DFT results

NbTa<sub>2</sub>N<sub>3</sub> (space group No. 143) by SevenNet-0 (machine-learned potential) -> volume per atom 11.6 Å^3/atom